DFT results

## Ag$_{2}$TiZn [Fm$\bar{3}$m]
r2SCAN+SOC results
V/N: 16.1 Å³ per atom

## CaPd$_{5}$ [P6/mmm]
GGA-PBE results
density of states within about 0.2 eV of the Fermi energy: 0.877 states/eV per atom

## CoFe$_{2}$Ni$_{8}$Pt [Amm2], -2.4% uniaxial strain along [001]
GGA-PBEsol results
density of states within about 0.4 eV of the Fermi energy: 1.069 states/eV per atom
spin polarisation in the vicinity of the Fermi level: -49.83 %
highest spin moment of any atom: 2.764 μ_B
strain energy: 6.044 meV atom⁻¹
uniaxial stress (+ tensile, − compressive): -7.552 GPa

## Sr2FeI6 [Fm-3m]
GGA-PBE results
calculated smallest direct gap: 0.674 eV

## AgCoSn$_{8}$ [C222]
SevenNet-l3i5 (machine-learned potential) results
lowest ω$_{opt}$(Γ) (< 0 if imaginary): 29.19 1/cm

## InGa4AlP6 [Cm]
GFN1-xTB (tight binding) results
lowest ω$_{opt}$(Γ) (< 0 if imaginary): 53.40 1/cm

## AuLa$_{2}$Mn$_{3}$Si$_{4}$ [P$\bar{4}$m2], +1% biaxial strain in the (001) plane
PET-OMat-S (machine-learned potential) results
V/N: 18.0 Å³ per atom

## ordered CdSe$_{0.375}$Te$_{0.625}$ [Pm], Pm order with 54% unlike pairs
LDA results
formation energy from the elements: -0.41 eV per atom